DFT results

Calculations on Cd2ZnTe3 [I-4m2, tetragonal] ((001) plane strained biaxially by -3%) with PW91 yield a total energy per atom referenced to zero strain of 8.524 meV/atom and a half-trace of the in-plane stress tensor (compression negative) of -1.383 GPa. Calculations on ThCr2Si2-type BaCu2S2 (ε_[100] = -2%, uniaxial) with PET-MAD-S 1.6 (machine-learned potential) yield a total energy per atom referenced to zero strain of 3.093 meV/atom and an applied uniaxial stress (σ > 0 for tension) of -2.653 GPa.